Relaxed structures from a DFT study of Be on Al's site next to Si on Al's site in AlN (P63mc)

They can include metastable forms, forms that only their symmetry keeps from distorting, and reference structures, such as a clean host or a free molecule. Many lattices were held, and may come from another functional. Learned potentials proposed many of the starting structures, and made any amorphous part.

A supercell with the defect (78 Al, 1 Be, 80 N and 1 Si atoms), relaxed in r2SCAN:
160
Lattice="-12.4285 0 0 6.2142 -5.3817 9.9579 -1.5536 13.4542 0" pbc="T T T"
Al -9.363 1.741 0.007
Al -12.414 1.761 0.002
Al -6.205 1.782 0.006
Al -3.1 1.796 0.002
Al -10.873 4.468 0.001
Al -7.774 4.473 0
Al -1.548 4.481 0.002
Al -12.422 7.183 0.001
Al -9.324 7.172 0
Al -3.102 7.184 0
Al -10.872 9.896 0.005
Al -7.786 9.862 0.005
Al -4.653 9.871 0.001
Al -1.531 9.908 0.003
Si -9.35 12.548 0.003
Al -6.208 12.574 0.006
Be -12.483 12.61 0.062
N -7.764 -0.895 1.79
N -10.879 -0.891 1.851
N -4.664 -0.896 1.898
N -1.559 -0.895 1.902
N -9.318 1.789 1.899
N -6.215 1.79 1.897
N -3.111 1.796 1.903
N -0.005 1.796 1.904
N -10.873 4.482 1.902
N -7.768 4.482 1.898
N -4.664 4.483 1.896
N -1.554 4.485 1.902
N -9.321 7.175 1.899
N -6.217 7.177 1.893
N -3.107 7.176 1.9
N 0.004 7.175 1.902
N -10.872 9.867 1.899
N -7.771 9.869 1.895
N -4.662 9.866 1.899
N -1.552 9.864 1.904
Al -10.916 11.67 2.439
Al -10.882 0.874 2.461
Al -7.771 0.908 2.479
Al -4.657 0.899 2.495
Al -1.553 0.896 2.489
Al -9.321 3.584 2.49
Al -6.215 3.591 2.493
Al -3.108 3.591 2.493
Al 0 3.584 2.49
Al -10.873 6.277 2.492
Al -7.768 6.277 2.489
Al -4.662 6.279 2.484
Al -1.552 6.28 2.489
Al -9.325 8.967 2.492
Al -6.212 8.969 2.489
Al -3.104 8.974 2.487
Al -0.001 8.971 2.489
Al -7.761 11.654 2.48
Al -4.655 11.659 2.49
Al -1.535 11.673 2.456
N -9.313 -1.786 4.355
N -6.224 -1.791 4.373
N -3.112 -1.798 4.393
N 0.001 -1.794 4.379
N -7.765 0.885 4.372
N -4.662 0.896 4.391
N -1.557 0.897 4.392
N 1.553 0.898 4.379
N -9.317 3.587 4.39
N -6.214 3.588 4.393
N -3.11 3.592 4.397
N -0.001 3.591 4.394
N -7.766 6.279 4.386
N -4.663 6.278 4.381
N -1.552 6.28 4.392
N 1.556 6.28 4.395
N -9.319 8.968 4.39
N -6.216 8.97 4.386
N -3.111 8.97 4.391
N 0.001 8.97 4.393
Al -7.772 -0.901 4.983
Al -4.663 -0.899 4.979
Al -1.552 -0.9 4.972
Al 1.555 -0.896 4.961
Al -9.324 1.79 4.97
Al -6.215 1.793 4.979
Al -3.107 1.795 4.981
Al 0.002 1.792 4.973
Al -7.767 4.491 4.989
Al -4.663 4.492 4.989
Al -1.554 4.487 4.982
Al 1.557 4.484 4.981
Al -9.314 7.173 4.989
Al -6.214 7.174 4.984
Al -3.112 7.174 4.968
Al 0.002 7.176 4.982
Al -7.766 9.863 4.983
Al -4.666 9.861 4.988
Al -1.556 9.87 4.971
Al 1.557 9.873 4.966
N -6.207 -3.594 6.881
N -3.109 -3.603 6.896
N -0.007 -3.595 6.885
N 3.108 -3.585 6.87
N -7.766 -0.9 6.878
N -4.662 -0.903 6.879
N -1.557 -0.902 6.877
N 1.554 -0.9 6.87
N -6.214 1.795 6.879
N -3.109 1.796 6.881
N -0.001 1.795 6.878
N 3.111 1.794 6.874
N -7.764 4.494 6.887
N -4.661 4.5 6.895
N -1.556 4.493 6.892
N 1.556 4.484 6.881
N -9.312 7.173 6.889
N -6.204 7.171 6.873
N -3.112 7.173 6.865
N -0.004 7.171 6.892
Al -6.212 -1.804 7.477
Al -3.109 -1.806 7.471
Al -0.002 -1.796 7.461
Al 3.107 -1.794 7.468
Al -7.766 0.897 7.471
Al -4.662 0.893 7.469
Al -1.555 0.894 7.465
Al 1.556 0.897 7.462
Al -6.214 3.594 7.473
Al -3.113 3.59 7.473
Al 0.002 3.59 7.466
Al 3.116 3.593 7.472
Al -7.742 6.292 7.518
Al -4.665 6.298 7.498
Al -1.57 6.288 7.454
Al 1.563 6.278 7.473
Al -6.22 8.94 7.516
Al -3.11 8.951 7.452
Al 0.004 8.972 7.463
Al 3.11 8.969 7.471
N -1.55 -4.596 9.398
N -4.669 -4.547 9.399
N 1.554 -4.482 9.366
N 4.654 -4.483 9.368
N -6.212 -1.807 9.373
N -3.101 -1.831 9.372
N -0.009 -1.813 9.365
N 3.105 -1.791 9.367
N -4.659 0.887 9.369
N -1.556 0.891 9.367
N 1.552 0.901 9.365
N 4.666 0.899 9.37
N -6.199 3.602 9.371
N -3.112 3.589 9.372
N -0.01 3.608 9.368
N 3.118 3.599 9.372
N -7.705 6.314 9.401
N -4.571 6.339 9.412
N -1.644 6.337 9.402
N 1.547 6.284 9.373
Al 1.549 -0.898 9.955
Al -0.004 1.799 9.953
Al 3.147 7.174 9.956
